Simulation summary

Formula & Symmetry & System & Method & Remark & Isotropic hyperfine interaction with the oxygen-17 nucleus [MHz] & Axial component of the ¹⁷O hyperfine tensor, (A∥ − A$_{iso}$)/2 [MHz] & Voronoi spin population of the atom [electrons] \\
\hline
HfO$_2$ & Pca2$_1$ & pair made of substitutional Zr on the Hf site and substitutional Ti on the Hf site, charge -2, spin 1, about C1 symmetry, nucleus: O with 1 Zr at 2.03 Å, 1 Hf at 2.04 Å and 1 Ti at 2.15 Å, 2.15 Å from the atom with the most spin & PBEsol on HSE06 geometries & the electron may be partly the host's own & 4.20 & -0.43 & 0.032 \\